Task: estimate the r2SCAN+U result for Eu2ZnNiO6 (P21/c).
Answer: effective electron mass m*e (∥ [10−1]) 7.4 m_e, effective electron mass at 21° to the a* axis 8.2 m_e and effective electron mass in the b direction 11 m_e

Q: What does r2SCAN+rVV10 give for CaSb3O4Br3 (I4mm)?
A: The conduction-band effective mass parallel to the ab plane is 0.25 m_e and the effective mass of electrons along the crystallographic c axis is 3.0 m_e.

Q: What does r2SCAN+U+rVV10 give for Cr3TeI6Br (P3m1)?
A: The conduction-band effective mass parallel to the ab plane is 0.67 m_e and the effective mass of electrons along the crystallographic c axis is 2.2 m_e.

Q: What does r2SCAN give for Rb2NbF6 (P-3m1)?
A: The conduction-band effective mass parallel to the ab plane is 24 m_e.